crystal & symmetry & system & functional & remark & result \\
\hline
step in which adsorbed Al(CH3)2 and adsorbed CuCl react to give adsorbed Al(CH3)2Cl and adsorbed Cu on Al-terminated θ-CuAl2(001) & - & - & rev-vdW-DF2 & the saddle is only one stage's, and another may be higher; DFT didn't follow the whole path & d_TS(Cu-Cl), breaking bond 2.39 angstrom; Al–Cl distance in the transition state, forming bond 2.99 angstrom; modulus of the imaginary harmonic frequency of the transition structure on a rigid slab 59 cm^-1; net Bader charge on the adsorbate in the activated complex -1.30 e; E_ZPE(TS) − E_ZPE(IS) -0.02 eV \\
clean (110) facet of W & - & inhibitor layer of 1-octanethiol (bound by OctSH → C8H17S* + ½ H2), surface cell area 1.48 nm² & RPBE//r2SCAN+rVV10 & r2SCAN+rVV10 missed its lab check on layers' densities and losses & saturation coverage, until sites run out or further molecules gain over 2.0 eV less than the first 6.1 molecules per nm² \\
α-cristobalite SiO2(101) with 4.9 single silanols per nm² & - & band of the rock of CH3 bonded to N (mixed with the antisymmetric deformation of CH3 bonded to N; the highest in wavenumber of 3 such; 2 modes per cell) at the reacting site after the step O-H* + HfCp(NMe2)3 → O-Hf(C5H5)(NMe2)2* + HNMe2, 1.6 nm² cell & PBEsol & not checked against measurements; the product may have lower forms; rough, from few k-points & I_IR per cell (in-plane, x + y) 44 km/mol \\
gas-phase reaction Al(iPr-amd)Cl2 → AlHCl2 + CH3CH(CH3)NC(CH3)NC(CH3)CH3 & - & iPr-amd: N,N'-diisopropylacetamidinate & transition-state theory on PBE0-D3(BJ) with Lindemann falloff & the same calculation in ωB97M-V missed its lab check on main-group rates; the saddle lies below the separated products; a bond opens before this saddle, over an unknown barrier & common logarithm of an upper bound to k in s⁻¹ at 300 °C, N2 bath gas at 100 Pa -9.0 \\
otherwise H-covered GaN(0001)-2×2 with N adatoms & - & reaction CH3* → CH3(g) (desorption of a radical) at a surface N adatom, a neighbouring Ga bears H, 1.05 nm² cell & HSE06-D3(BJ)//r2SCAN+rVV10 & not checked against measurements & E_des 4.09 eV \\
organosilicate glass (SiCOH) with 25% of its bridges as Si-CH2-Si (Si32C16O48H32 model) & - & reaction Si-O + NH3 → Si-NH2 + H-O of one molecule with one Si-O bond, single 1.62 Å bond picked for low TS energy, attacked Si 4-fold coordinated by O, leaving O 2-fold coordinated by Si, bond angle at that O 135° & r2SCAN+rVV10 & this method missed its lab check on reaction energies; the glass is a bond-switching model & ΔE_rxn (vs. free molecule + empty glass, negative = favourable) 0.31 eV \\
MoF5* + Al* → MoF4* + AlF* step on the (110) surface of Mo & - & - & r2SCAN+rVV10//rev-vdW-DF2 & the same calculation in rev-vdW-DF2 missed its lab check; only an estimate, as no saddle converged & energy barrier measured from the isolated adsorbed reactants 0.53 eV \\
aqueous cleavage of the Si-O bond of SiF3-OAs(OH)2 (a cluster model of arsenic-doped oxide) by water (helped by H3PO4) & - & with 3 extra explicit water molecules and 1 M etchant, via an associative route & ωB97M-V/SMD//B3LYP-D4 & this method missed its lab check; in ωB97M-V/SMD it lies below a neighboring minimum, so is no barrier from that side & ΔG_TS4 relative to the sum of the isolated reactants (Si-O scission, T = 25 °C) 30.3 kJ/mol \\
gas-phase reaction TiCl3(NEt2) → TiCl3 + NEt2 & - & - & a collision-limit estimate on CCSD(T)//PBE0-D3(BJ) & not checked against measurements & log10 k_∞ (s⁻¹), upper bound, 200 °C -16.4; log10 k_∞ (s⁻¹), upper bound, 300 °C -10.2; log10 k_∞ (s⁻¹), upper bound, 400 °C -5.8 \\
rhombohedral LaAlO3 & R-3c, #167 & N_O, lowest-energy configuration for each charge state & HSE06 & rough, as the host's stress is far from linear; not checked against measurements & relaxation volume at charge +3, Fermi level at the top of the valence band 13.8 Å³; defect relaxation volume in charge state +3 at E_F = E_CBM 9.4 Å³; biaxial strain coefficient of the formation energy ((001) plane, tensile strain positive) in charge state +3, Fermi energy at the valence-band maximum -318 meV/%; strain sensitivity of the defect formation energy under [100] uniaxial tensile stress, signed minimum over orientations (q = +3, Fermi level at VBM) -129 meV/%; upper limit over orientations of the formation energy vs. tensile strain slope, uniaxial stress along [100], charge +3, Fermi energy at the valence band edge 10 meV/% \\
β-Si3N4(0001) with F and NH coverages of 6.0 and 6.0 nm⁻², respectively & - & reaction Si* + F* + HNMe2(g) → Si(NMe2)* + HF(g) at a top Si atom (originally bonded to 3 N and 1 F), 1.50 nm² supercell & ωB97M-V//r2SCAN+rVV10 & not checked against measurements & energy change on ligand uptake 0.86 eV \\
gaseous WHCl3⁺ & - & cation of: trichlorohydridotungsten & ωB97M-V//ωB97X-D3(BJ) & - & 2S+1 (ground state) 2 \\